1. Lu2Pd4TlBi (space group P4/mmm): r2SCAN magnetic moment per atom 0.00 Bohr magnetons per atom
2. NaV4O10 (space group P21/c): r²SCAN+U (remark: the magnetic order is undecided) magnetic moment per atom 0.00 Bohr magnetons per atom
3. ζ-dimanganese nitride: r2SCAN magnetic moment per atom 0.00 Bohr magnetons per atom
4. CsNaSe (space group P4/nmm): r²SCAN+rVV10 magnetic moment per atom 0.00 Bohr magnetons per atom
5. Pt2CoGa (space group P4/mmm): r2SCAN magnetic moment per atom 0.00 Bohr magnetons per atom
6. Pb2CdRuO6 (space group C2/m): r2SCAN magnetic moment per atom 0.20 Bohr magnetons per atom
7. ScZrB4 (space group P6/mmm): r2SCAN magnetic moment per atom 0.00 Bohr magnetons per atom
8. Tl3OI (space group Pnma): r²SCAN+rVV10 magnetic moment per atom 0.00 Bohr magnetons per atom
9. rhodium oxyhydroxide (space group P212121): r2SCAN magnetic moment per atom 0.00 Bohr magnetons per atom
10. K2CoO3 (space group Cmcm): r²SCAN+rVV10 magnetic moment per atom 0.00 Bohr magnetons per atom
11. Cd2SeS2I2 (space group Amm2): HSE06 magnetic moment per atom 0.00 Bohr magnetons per atom
12. neptunium arsenide (space group Pm-3m): PBE magnetic moment per atom 1.99 Bohr magnetons per atom
13. KFeF4 (space group Cmc21): r2SCAN magnetic moment per atom 0.00 Bohr magnetons per atom
14. Cs2NaAgF6 (space group Fm-3m): r2SCAN magnetic moment per atom 0.00 Bohr magnetons per atom
15. KTlH2S2 (space group I4/m): r2SCAN magnetic moment per atom 0.00 Bohr magnetons per atom
16. LaBC3 (space group Pbam): PBE magnetic moment per atom 0.00 Bohr magnetons per atom
17. K2Ni3Te4 (space group Fmmm): r2SCAN magnetic moment per atom 0.00 Bohr magnetons per atom
18. Na3AlAs2 (space group Ibam): vdW-DF3-opt2 magnetic moment per atom 0.00 Bohr magnetons per atom
19. BaOs2P2 (space group I4/mmm): r²SCAN+rVV10 magnetic moment per atom 0.00 Bohr magnetons per atom
20. VReCl6 (space group P-31m): r²SCAN+U magnetic moment per atom 0.75 Bohr magnetons per atom
21. manganese(II) phosphide (space group P-4m2): r2SCAN magnetic moment per atom 1.00 Bohr magnetons per atom
22. Sr2MnTcO6 (space group I4/m): r2SCAN magnetic moment per atom 0.01 Bohr magnetons per atom
23. CuAs2Cl (space group C2/m): r2SCAN magnetic moment per atom 0.00 Bohr magnetons per atom
24. TlBa2NbO6 (space group Fm-3m): r2SCAN magnetic moment per atom 0.00 Bohr magnetons per atom